SiH3(NMe2) adsorbed on bare W(110), coverage 0.88 per nm², intact / vdW-DF2 / shortest Si-W bond length between adsorbate and surface: 2.62 Å